First-principles data

We ran DFT (r2SCAN) on Nb₃₂MgBa₃O₅₆ (space group P1, #1) and found that its net magnetization is 0.00 μB per atom.

When Hg₂CaO₂ (space group C2/m, #12) is calculated with hybrid DFT (HSE06), the computed smallest direct band-gap energy E_g,dir is 2.71 eV.

As measured, Nb2GeC (P63/mmc) has a density of 7.7 g/cm³ (theoretical density from lattice parameters). We ran r2SCAN+rVV10 on MAX-phase Nb₂GeC and found that its volumetric mass density is 7.88 g/cm^3, its decomposition energy (negative if stable) is -6 meV atom⁻¹, its atomization energy per atom is 6.95 eV atom⁻¹ and its Fermi-level density of states is 0.32 per eV per atom.

We ran hybrid DFT (HSE06) on Zn₂PCl (space group P-3m1, #164) and found that its mean atomic volume is 23.4 Å³/atom.

We ran DFT (r2SCAN) on TlZrSc₂P₂S₂ (space group P6₃/mmc, #194) and found that its mean atomic volume is 20.8 Å³/atom.

We ran hybrid DFT (HSE06) on Al4Sb3As (space group P-43m) and found that its computed smallest direct band-gap energy E_g,dir is 1.57 eV.

We ran r2SCAN+D4 on the (0001) surface of BiGeSe₂I (space group P6₃mc, #186) and found that its surface energy σ is 0.10 J/m2.

When Be₁₀Zn₃S₁₃ (space group P6₃, #173) is calculated with DFT (r2SCAN), the formation energy is -1.15 eV atom⁻¹.

When ThBaSbS (space group R3m, #160) is calculated with r2SCAN+rVV10, the mean atomic volume is 31.9 Å³/atom.

We ran r2SCAN+rVV10 on Al₅Sb₃Te₃ (space group I2₁2₁2₁, #24) and found that its mean atomic volume is 30.4 Å³/atom.

We ran DFT (r2SCAN) on Zn₁₅Mg₁₁CuLiTe₂₇ (space group R3m, #160) and found that its volumetric mass density is 4.79 g/cm^3 and its atomization energy per atom is 2.69 eV atom⁻¹.

We ran r2SCAN+rVV10 on GaNaO₂ (space group Pnma, #62) and found that its formation energy is -1.98 eV atom⁻¹.

When NaNbO2 (space group R-3m) is calculated with DFT (PBEsol), the computed bandgap energy is 0.00 eV.

We ran r2SCAN+U ΔSCF, scaled to measurement on Hf₂Al₂Ca₃SiO₁₂ (space group I4₁/acd, #142) and found that its estimated lowest 4f→5d absorption energy of Ce³⁺ is 2.93 eV.

We ran r2SCAN+rVV10 on W3Te2Se4 (space group P3m1) and found that its mean atomic volume is 22.4 Å³/atom.

When Zn4GaAlAs2Se4 (space group Pmm2) is calculated with DFT (r2SCAN), the net magnetization is 0.00 μB per atom.

We ran PBEsol against the same mixture relaxed again on Li7Hf14N18 (space group C2/m) (compare: mixture) and found that its formation energy with respect to competing phases (PBEsol) is 12 meV atom⁻¹.

When the (110) surface of InKSe₂ (space group I4/mcm, #140) is calculated with band alignment in G0W0 (on r2SCAN's bands) (remark: about 2.3 eV more on a face of like energy), the G₀W₀ ionisation potential (IP) is 4.74 eV and the one-shot GW electron affinity at the most stable facet is 1.55 eV.

We ran DFT (r2SCAN) on RuRh₃O₆ (space group R3, #146) and found that its maximum local moment m_max is 0.60 μB, its J_s is 0.00 T and its FM stabilisation energy against the most favourable competing order is -2 meV per magnetic atom.

When Si on V's site in Zn2AlVN4 (space group Pc) is calculated with r2SCAN, against HSE06's band edges, the donor energy level below the bottom of the conduction band is 3.21 eV, the E_A − E_V is 0.24 eV and the ionization energy of the deepest defect level, measured from the nearer band edge is 0.24 eV.

We ran RPBE on the (010) surface of Ag₂Eu₂Ca (space group Cmmm, #65) (remark: on the Ca side of (010), with the saddle 0.54 eV below the gas) and found that its DFT-RPBE N₂ dissociation barrier starting from the gas-phase molecule is 0.00 eV.

We ran hybrid DFT (HSE06) on K2CuCl3 (space group Pnma) and found that its computed bandgap energy is 4.07 eV.

When SnSO₄ (space group Pnma, #62) (compare: mixture) is calculated with LDA against the same mixture relaxed again, the formation energy with respect to competing phases (LDA) is -4 meV atom⁻¹.

When K₂Zn(SO₄)₂·6H₂O (space group P2₁/c, #14) is calculated with DFT (r2SCAN), the formation energy is -1.39 eV atom⁻¹.